DFT results

Calculations on cubic CoCr3 (space group Pm-3n) with r2SCAN meta-GGA yield a net magnetic moment μ of 0.69 μB/atom. Calculations on CuPt-type In0.5Ga0.5As with HSE06 hybrid DFT yield a length of lattice vector a of 4.164 Å, a length of lattice vector c of 20.49 Å, a mass per unit volume of 5.414 g cm⁻³, an average distance from each atom to its closest neighbor of 2.506 Å and a mean separation ⟨d⟩ between indium and its 4 closest neighbors of 2.604 Å. Calculations on Ca2Pt2Zn (space group Immm) with r2SCAN meta-GGA yield a density of states N(E) averaged over approximately E_F ± 0.4 eV of 0.370 states/eV per atom. Calculations on rhombohedral Sr2SbBr (space group R-3m) with mBEEF (remark: doubtful: it includes the strain energy of another functional's geometry) yield a formation energy per atom of -1.66 eV/atom.